Simulation summary

| Compound | Symmetry | Theory | Mean electron effective mass [electron masses] |
|---|---|---|---|
| cubic AuNa3Te2 | I4132 | r2SCAN | 0.27 |